DFT results

* sodium-doped SnSe with a dopant concentration of 10^18.2 cm⁻³, grown at 310 °C and anion share 1: VASP (PBEsol with hybrid band edges) (remark: in holes, at the solubility limit) log₁₀(doping limit/cm⁻³) 19.46
* zinc-doped GaSb with a dopant concentration of 10^19.95 cm⁻³, annealed at 400 °C after growth at 500 °C, an anion share of 0.7 and a hydrogen partial pressure of 10^−1 bar: VASP (PBEsol with hybrid band edges) (remark: in holes, at the solubility limit) log₁₀(doping limit/cm⁻³) 20.20
* gallium-doped silicon with a dopant concentration of 10^19.75 cm⁻³, grown at 1200 °C under a hydrogen partial pressure of 10^−1 bar and subsequently annealed at 300 °C: HSE (25% exact exchange in Si, 33% in Ge) defect energies with mass action (remark: in holes, at the solubility limit) log₁₀(doping limit/cm⁻³) 20.06
* lithium-doped ZnTe with a dopant concentration of 10^16.8 cm⁻³, grown at 1000 °C and anion share 0.98: VASP (PBEsol with hybrid band edges) (remark: in holes, at the solubility limit) log₁₀(doping limit/cm⁻³) 18.90
* Al-doped 4H-SiC (10^20.1 cm⁻³) grown at 2100 °C with an anion share of 1: VASP (PBEsol) (remark: in holes, at the solubility limit) log₁₀(doping limit/cm⁻³) 20.62
* GaP, doped with 10^17.7 cm⁻³ Be, grown at 900 °C with anion share 0.45 and 10^−2 bar of hydrogen, annealed at 500 °C: HSE (33% exact exchange) defect energies in mass action (remark: in holes, at the solubility limit) log₁₀(doping limit/cm⁻³) 19.17
* Si, doped with 10^18 cm⁻³ In, grown at 900 °C: our DFT code (r2SCAN) (remark: in holes, at the solubility limit) log₁₀(doping limit/cm⁻³) 17.09
* zinc-doped GaAs with a dopant concentration of 10^19.12 cm⁻³, grown at 1000 °C and anion share 0.45: our DFT code (r2SCAN) (remark: in holes, at the solubility limit) log₁₀(doping limit/cm⁻³) 20.73